Within transition-state theory on optB88-vdW//r2SCAN+rVV10, RuO4 adsorbed on a full inhibitor layer of 2,2,6,6-tetramethyl-3,5-heptanedione (enol) (bound by Hthd → C11H19O2* + ½ H2; 1.7 per nm²) on clean TiN (100) facet (supercell area 1.78 nm², p_gas = 10 Pa) (remark: not checked against measurements; its electronic state is in doubt; with estimated vibrations) is found to have a common logarithm of the fraction of sites occupied by the intact molecule at equilibrium at 250 °C, disregarding reactions of 0.0.

Bis(cyclopentadienyl)cobalt adsorbed on a full inhibitor layer of acetic acid (bound by AcOH → C2H3O2* + ½ H2; 7.6 per nm²), less one molecule per cell, on bare Ru(0001) (1.57 nm² cell, gas at 10 Pa) was studied in transition-state theory on rev-vdW-DF2//r2SCAN+rVV10 (remark: not checked against measurements; with estimated vibrations), where its common logarithm of the fraction of sites occupied by the intact molecule at equilibrium at 250 °C, disregarding reactions equals -10.1.

Tetraisopropoxohafnium adsorbed on amorphous HfO2 surface bearing 6.7 OH groups per nm² (supercell area 2.39 nm², p_gas = 10 Pa) was studied in transition-state theory on ωB97M-V//r2SCAN+rVV10 (remark: not checked against measurements; one patch of a glass that a learned potential made), where its common logarithm of the fraction of sites occupied by the intact molecule at equilibrium at 250 °C, disregarding reactions equals 0.0.

(cyclopentadienyl)trimethoxohafnium adsorbed on a full inhibitor layer of butanethiol (bound by BuSH → C4H9S* + ½ H2; 6.1 per nm²) on bare Cu(111) (1.48 nm² cell, gas at 10 Pa) was studied in transition-state theory on optB88-vdW//r2SCAN+rVV10 (remark: not checked against measurements; with estimated vibrations), where its common logarithm of the fraction of sites occupied by the intact molecule at equilibrium at 250 °C, disregarding reactions equals -9.4.

TiI4 adsorbed on a full inhibitor layer of (dimethylamino)trimethylsilane (bound by SiMe3(NMe2) + H* → SiC3H9* + C2H7N; 0.7 per nm²) on methylated a-SiO2 slab modeling SiOCH, bearing 2.8 Si-CH3 groups and 1.4 OH groups per nm² (supercell area 1.45 nm², p_gas = 10 Pa) was studied in transition-state theory on r2SCAN+rVV10 (remark: not checked against measurements; one patch of a glass that a learned potential made; the slab may have a lower form; with estimated vibrations), where its common logarithm of the fraction of sites occupied by the intact molecule at equilibrium at 400 °C, disregarding reactions equals -10.0.

NH3 adsorbed on a full inhibitor layer of aniline (bound by aniline → C6H6N* + ½ H2; 2.7 per nm²) on bare tungsten(110) (supercell area 1.48 nm², p_gas = 10 Pa) was studied in transition-state theory on r2SCAN+rVV10 (remark: this method missed its lab check on layers' densities and losses; includes a rearrangement of the surface), where its common logarithm of the fraction of sites occupied by the intact molecule at equilibrium at 250 °C, disregarding reactions equals -9.1.

Within transition-state theory on r2SCAN+rVV10, (cyclopentadienyl)tris(dimethylamido)hafnium adsorbed on a-Si3N4 with 4.3 NH2/nm² and 4.3 NH/nm² (supercell area 1.16 nm², p_gas = 10 Pa) (remark: not checked against measurements; a lower, reacted state exists; one patch of a glass that a learned potential made; the slab has a lower form) is found to have a common logarithm of the fraction of sites occupied by the intact molecule at equilibrium at 250 °C, disregarding reactions of -5.7.